Computed values

triclinic V2ZrMnO6 (P1) / r2SCAN+U / magnetic moment per atom: 0.1 μ_B/atom
orthorhombic HgEuRbSe3 (Cmcm) / r2SCAN+rVV10 / magnetic moment per atom: 0.0 μ_B/atom
monoclinic UCdNa2Te4 (P2/m) / r2SCAN+rVV10 / magnetic moment per atom: 0.0 μ_B/atom
rhombohedral rubidium hexafluoroiridate(V) (R-3m) / DFT (r2SCAN) / magnetic moment per atom: 0.0 μ_B/atom
monoclinic NiTl2Cl8 (C2/m) / r2SCAN+U+rVV10 / magnetic moment per atom: 0.0 μ_B/atom
rhombohedral MnNaRb3Cl6 (R-3m) / r2SCAN+U+rVV10 / magnetic moment per atom: 0.0 μ_B/atom
cubic Cr2MnTe4 (Fd-3m) / r2SCAN+rVV10 / magnetic moment per atom: 1.6 μ_B/atom
Rb2NaPuBr6 (P21/c) / r2SCAN+U / magnetic moment per atom: 0.5 μ_B/atom
tetragonal Ga4Ba9 (I4/m) / DFT (r2SCAN) / magnetic moment per atom: 0.0 μ_B/atom
monoclinic SnCo2Sc2 (C2/c) / DFT (r2SCAN) / magnetic moment per atom: 0.0 μ_B/atom
monoclinic CoCaTeO6 (C2) / r2SCAN+U / magnetic moment per atom: 0.1 μ_B/atom
tetragonal ZnMnSrP (P4/nmm) / r2SCAN+rVV10 / magnetic moment per atom: 0.0 μ_B/atom
monoclinic RuY3Ca (P21/m) / DFT (r2SCAN) / magnetic moment per atom: 0.1 μ_B/atom
tetragonal NbTaScO6 (P42nm) / DFT (r2SCAN) / magnetic moment per atom: 0.0 μ_B/atom
orthorhombic FeNa6F8 (Immm) / r2SCAN+U / magnetic moment per atom: 0.3 μ_B/atom
SnWO4 (Cmmm) / DFT (r2SCAN) / magnetic moment per atom: 0.0 μ_B/atom
monoclinic WYSr2O6 (C2/m) / r2SCAN+U / magnetic moment per atom: 0.0 μ_B/atom
monoclinic NiCu3F6 (C2/m) / r2SCAN+U / magnetic moment per atom: 0.0 μ_B/atom
monoclinic NiCo5 (C2/m) / DFT (r2SCAN) / magnetic moment per atom: 1.7 μ_B/atom
cubic PuScCs2Br6 (Fm-3m) / r2SCAN+rVV10 / magnetic moment per atom: 0.7 μ_B/atom
La12InSi5 (Immm) / DFT (r2SCAN) / magnetic moment per atom: 0.1 μ_B/atom
orthorhombic PuI2Cl (Immm) / r2SCAN+rVV10 / magnetic moment per atom: 1.2 μ_B/atom
NiPdO3 (C2/c) / r2SCAN+U / magnetic moment per atom: 0.0 μ_B/atom
Co3Al4 (R-3m) / DFT (r2SCAN) / magnetic moment per atom: 0.4 μ_B/atom
CoNiCu (P4/nmm) / DFT (r2SCAN) / magnetic moment per atom: 0.8 μ_B/atom
monoclinic AlAgLa3 (C2/m) / DFT (r2SCAN) / magnetic moment per atom: 0.1 μ_B/atom
BiSnIrO6 (P-31c) / DFT (r2SCAN) / magnetic moment per atom: 0.2 μ_B/atom
RbPb2PuBr8 (P2/m) / r2SCAN+rVV10 / magnetic moment per atom: 0.4 μ_B/atom
rhombohedral PtCa3O6 (R-3) / DFT (r2SCAN) / magnetic moment per atom: 0.2 μ_B/atom
trigonal Ti3SIBr6 (P3m1) / r2SCAN+U+rVV10 / magnetic moment per atom: 0.3 μ_B/atom
rhombohedral NbEuF6 (R-3m) / DFT (r2SCAN) / magnetic moment per atom: 1.0 μ_B/atom
Rb4BiNp3S8 (R-3m) / r2SCAN+rVV10 / magnetic moment per atom: 0.8 μ_B/atom